Simulation summary

Formula & Space group & System & Method & Result \\
\hline
PdSnTe & No. 216 & - & HSE06 & frequency of the lowest Γ-point optical mode (negative values denote imaginary frequencies) 98.12 cm-1 \\
W₃NbC₂N₂ & No. 25 & - & PET-OMat-S (machine-learned potential) & frequency of the lowest Γ-point optical mode (negative values denote imaginary frequencies) 105.3 cm-1 \\
Pb₂Cd₂SSe₃ & No. 6 & - & PET-MAD-S 1.6 (machine-learned potential) & frequency of the lowest Γ-point optical mode (negative values denote imaginary frequencies) 35.90 cm-1 \\
CuNbO₃ & No. 12 & +2% biaxial strain in the (001) plane & PBEsol & frequency of the lowest Γ-point optical mode (negative values denote imaginary frequencies) 35.38 cm-1 \\
PbZnSeTe & No. 160 & on the lattice of HgZnSeTe & PBEsol & frequency of the lowest Γ-point optical mode (negative values denote imaginary frequencies) -42.89 cm-1 \\
Pt3Au6ZnHg2 & Cmm2 & -1% biaxial strain in the (100) plane & PET-OMat-S (machine-learned potential) & frequency of the lowest Γ-point optical mode (negative values denote imaginary frequencies) 40.68 cm-1 \\
InHgBi₂P₂ & No. 6 & on the lattice of InHgBi2As2 & PET-OMat-S (machine-learned potential) & frequency of the lowest Γ-point optical mode (negative values denote imaginary frequencies) 30.88 cm-1 \\
strontium hexafluoroplumbate (SrPbF₆) & No. 225 & - & PBEsol & frequency of the lowest Γ-point optical mode (negative values denote imaginary frequencies) -26.81 cm-1; mean high-frequency relative permittivity 2.019; long-wavelength refractive index n_∞ averaged over polarisation directions 1.421; Δn (n_e − n_o) 0.000 \\
Sc₂NS & No. 166 & - & PBEsol & frequency of the lowest Γ-point optical mode (negative values denote imaginary frequencies) 223.7 cm-1; basal-plane ρ_e-ph at 300 K 16.83 μΩ cm; c-axis ρ_e-ph at 300 K 33.39 μΩ cm; dimensionless electron–phonon coupling λ_el-ph 0.361; conduction-electron mean free path at 300 K 7.332 nm \\
VPt & No. 11 & - & HSE06 & frequency of the lowest Γ-point optical mode (negative values denote imaginary frequencies) -44.33 cm-1 \\
Pd₃Zn & No. 139 & - & optB88-vdW & frequency of the lowest Γ-point optical mode (negative values denote imaginary frequencies) 119.3 cm-1 \\
TiPd₂Sn & No. 139 & - & PBEsol & frequency of the lowest Γ-point optical mode (negative values denote imaginary frequencies) 110.1 cm-1 \\
NaS₂F₂ & No. 12 & - & r²SCAN & frequency of the lowest Γ-point optical mode (negative values denote imaginary frequencies) -92.66 cm-1 \\
YPd₄Ag & No. 216 & - & HSE06 & frequency of the lowest Γ-point optical mode (negative values denote imaginary frequencies) 47.80 cm-1 \\
Ti₃Fe₂Zn & No. 123 & at 2.5 GPa & PBEsol & frequency of the lowest Γ-point optical mode (negative values denote imaginary frequencies) 94.03 cm-1 \\
Ta₂Al & No. 139 & - & HSEsol & frequency of the lowest Γ-point optical mode (negative values denote imaginary frequencies) 143.7 cm-1 \\
AlCu & No. 191 & -2.4% uniaxial strain along [1-100] & PBEsol & frequency of the lowest Γ-point optical mode (negative values denote imaginary frequencies) 62.61 cm-1 \\
BiCuSeO & No. 129 & +1.5% biaxial strain in the (001) plane & r²SCAN & frequency of the lowest Γ-point optical mode (negative values denote imaginary frequencies) 24.80 cm-1 \\
LuInB2O6 & R-3 & - & PBEsol & frequency of the lowest Γ-point optical mode (negative values denote imaginary frequencies) 119.3 cm-1; mean high-frequency relative permittivity 3.634; long-wavelength refractive index n_∞ averaged over polarisation directions 1.906; Δn (n_e − n_o) -0.109 \\
RuPtAl₂ & No. 123 & - & PBEsol & frequency of the lowest Γ-point optical mode (negative values denote imaginary frequencies) 134.5 cm-1; basal-plane ρ_e-ph at 300 K 2.968 μΩ cm; c-axis ρ_e-ph at 300 K 4.086 μΩ cm; dimensionless electron–phonon coupling λ_el-ph 0.080; conduction-electron mean free path at 300 K 70.04 nm \\
Y₂BiO₂ & No. 139 & +2.4% biaxial strain in the (100) plane, other dimensions held & HSE06 & frequency of the lowest Γ-point optical mode (negative values denote imaginary frequencies) 46.63 cm-1 \\
Na2BaSrAs2 & P-4m2 & - & HISS & frequency of the lowest Γ-point optical mode (negative values denote imaginary frequencies) 61.95 cm-1 \\
TiTe3 & P21/m & at 2 GPa & rVV10 & frequency of the lowest Γ-point optical mode (negative values denote imaginary frequencies) 34.67 cm-1 \\
Ca2Co3Pt & R-3m & - & MACE-MPA-0 (machine-learned potential) & frequency of the lowest Γ-point optical mode (negative values denote imaginary frequencies) 67.11 cm-1 \\